First-principles data

HSE06 run on α-gallium nitride, manganese substituting for gallium, charge +1, spin 3/2, about Cs symmetry, nucleus: Ga with 4 N at 1.93 to 2.00 Å, 3.16 Å from the atom with the most spin, mean of 2 alike (remark: the isotropic part lacks core polarization) finished: ⁶⁹Ga isotropic hyperfine coupling = 13.7 MHz, axial hyperfine coupling constant b of ⁶⁹Ga (with A∥ = a + 2b) = 0.76 MHz
optB88-vdW//rev-vdW-DF2 run on H adatom on N-precovered, Si-terminated CoSi₂(111) (5.4 N/nm²), surface cell area 1.12 nm² (remark: the same calculation in rev-vdW-DF2 missed its lab check on clean surfaces; the surface itself rearranges; the layer rearranges into a lower form than its reference; may include a further rebuilding of the surface; the layer is metastable) finished: E_f [reference species: H₂(g)] = -0.16 eV, change in E_ads with respect to the pristine surface (positive = less strongly bound) = 0.15 eV
rev-vdW-DF2 run on interstitial Cl in the subsurface region of the Al-terminated γ-TiAl (110) surface, indices of the four-atom cell, 1.5 Cl atoms/nm², most stable site up to 2.15 Å deep (remark: metastable, as a structure with a displaced host atom lies lower) finished: lowest of the three Cl normal-mode frequencies in a rigid host = 321 cm⁻¹, second lowest of the three Cl normal-mode frequencies in a rigid host = 332 cm⁻¹, Cl vibrational frequency (highest of three modes, frozen lattice) = 343 cm⁻¹
r²SCAN run on Ga₂O₃ with an amorphous structure, O atom (bonded to 3 Ga at 1.84 to 1.93 Å) (the lower in coupling of 2 such), quenched structure 7, no defects (remark: such values missed their lab check; a learned potential made the glass) finished: C_Q(¹⁷O) = 5.35 MHz, asymmetry ηQ of the quadrupole coupling tensor = 0.49
r²SCAN run on amorphous InGaZnO_x (In/Ga/Zn molar ratio 2/1/3), In atom (bonded to 4 O at 2.04 to 2.17 Å), quenched structure 3, no defects (remark: such values missed their lab check, which had only other elements; a learned potential made the glass) finished: ¹¹⁵In nuclear quadrupole coupling constant (C_Q) = 184 MHz, asymmetry ηQ of the quadrupole coupling tensor = 0.59
PBEsol run on α-cristobalite SiO2(101) with 4.9 single silanols per nm², band of the rock of CH3 bonded to Si (mixed with the antisymmetric Si-C stretch of CH3 bonded to Si; the 2nd highest in wavenumber of 3 such; 2 modes per cell) at the reacting site before the step O-SiMe3* + ZrCl4 → O-ZrCl3* + SiMe3Cl (earlier: SiMe3(NMe2) binds at O-H and loses NMe2 as HNMe2), 1.6 nm² cell (remark: not checked against measurements) finished: infrared band strength per cell for out-of-plane polarisation = 0.2 km/mol
transition-state theory with Eckart tunneling on r2SCAN-D4//ωB97X-D3(BJ) run on gas-phase formation of Hf(SiCl₃)I₃ and HI from HfI₄ and SiHCl₃ by silylation (remark: not checked against measurements) finished: common logarithm of the high-pressure limiting rate coefficient in cm³ molecule⁻¹ s⁻¹ at 100 °C = -40.1, common logarithm of the high-pressure limiting rate coefficient in cm³ molecule⁻¹ s⁻¹ at 200 °C = -34.7, common logarithm of the high-pressure limiting rate coefficient in cm³ molecule⁻¹ s⁻¹ at 300 °C = -31.2, common logarithm of the high-pressure limiting rate coefficient in cm³ molecule⁻¹ s⁻¹ at 400 °C = -28.7
PBE0-D3(BJ) on r2SCAN+rVV10 geometries run on amorphous-phase InGaZnO₄, reaction Ga-O + HCl → Ga-Cl + H-O of one molecule with one Ga-O bond, one site chosen for a low-lying TS, bond length 1.87 Å, attacked Ga neighbors: 5 O, leaving O neighbors: 2 Ga + 1 Zn, angles to the bond: 115°, 123° (remark: a learned potential made the glass) finished: theoretical electronic gap of the cell at k = 0 before the gas molecule enters = 3.34 eV
r2SCAN+rVV10 run on H-terminated Ge(110) with one H per top-layer Ge atom, etch step (*Ge)(*GeH)GeI2 + I(g) → (*GeH)GeI3 + *Ge• (I• breaking the Ge-Ge back bond; once the site has reacted with 1 HI), 1.36 nm² surface cell (remark: without the halogen atom's spin-orbit coupling) finished: ΔE_ZPE for the reaction, from isolated reactants to product = 0.02 eV
harmonic transition-state theory on r2SCAN+rVV10//rev-vdW-DF2 run on reaction Ni(CH2CHCH2)(Cp)* → Ni(Cp)* + CH2CHCH2* on Ni-terminated δ-Ni2Si(100) (axes b < a < c) precovered with 22.9 Ni per nm², surface cell area 1.05 nm² (remark: the same calculation in rev-vdW-DF2 missed its lab check on clean surfaces' barriers; the barrier may be too high, as the path starts above the reactants' lowest state; may include the slab's own magnetism; the program warned about an electronic state; no saddle was found on the path; may be too fast, as any rise to the separated fragments isn't counted) finished: log10 of the reactive sticking probability at 300 °C = 0.0
RPBE ΔSCF on r2SCAN+rVV10 geometries run on bare Cu(110), C atom (in C2H6Al; bonded to 3 H and Al, and to Cu of the surface) of the adsorbed product of the step AlMe3 → AlMe2* + Me*, coverage 0.93 per nm² (remark: not checked against measurements; the product may have lower forms) finished: C 1s CLS (reference: C bonded to 3 H and Al in TMAl gas, WF of the adsorbate-free surface added) = -1.44 eV
DD-PBE0 on HSE06 geometries run on monoclinic hafnium oxide, complex of magnesium substituting for hafnium and a lithium interstitial, charge 0, spin 1/2, about C1 symmetry, nucleus: Hf with 7 O at 2.03 to 2.23 Å, 2.18 Å from the atom with the most spin (remark: this charge is never the stable one) finished: integrated spin magnetization in the atom's Voronoi volume = -0.011 electrons
r2SCAN-D4//ωB97X-D3(BJ) run on the gas-phase protolysis SiH2ClF + HF → SiH2F2 + HCl (remark: the same calculation in ωB97M-V missed its lab check on activation energies) finished: enthalpic barrier at 298 K from infinitely separated reactants along the singlet reaction path = 78.8 kJ mol⁻¹
HSE06 run on wurtzite aluminum nitride in P6₃mc, hexagonal, complex of titanium substituting for aluminum and yttrium substituting for aluminum, charge -1, spin 1, about Cs symmetry, nucleus: Al with 4 N at 1.83 to 1.91 Å, 3.17 Å from the atom with the most spin, mean of 2 alike (remark: the isotropic part lacks core polarization) finished: principal ²⁷Al hyperfine coupling of smallest magnitude = 4.32 MHz, principal ²⁷Al hyperfine coupling of second-largest magnitude = 5.07 MHz, aluminum-27 A-tensor principal value with the largest magnitude = 6.50 MHz
HISS run on 4H-silicon carbide, complex of boron substituting for carbon and magnesium substituting for silicon, on the quasi-cubic site of C and the quasi-cubic site of Si, net spin 1 μB at charge +2 and 2 μB at charge +1 (remark: it has rearranged away from the named sites; one charge is never the lowest (negative U); the same atoms are lower as another defect; such values missed their lab check) finished: vertical optical emission energy, conduction band to defect, charge +2 before capture = 1.39 eV, E_opt (vertical), electron photoionization to the conduction band from charge +1 = 2.41 eV, vertical emission energy for radiative hole capture at charge state +1 = 1.27 eV, vertical photoionization energy for hole emission from charge state +2 = 2.29 eV
r2SCAN+rVV10 run on MoO₂Cl₂ adsorbed on bare rutile-phase GeO₂(110), non-dissociative adsorption, θ = 0.93 nm⁻² finished: deformation energy of the surface = 1.18 eV, adsorbate distortion energy = 1.76 eV, interaction energy (E_int) of the distorted fragments, adsorbate and surface = -4.60 eV, nonlocal vdW term of the adsorption energy = -0.45 eV, ΔZPE of adsorption = 0.04 eV, highest harmonic wavenumber of the adsorbate = 1053 cm⁻¹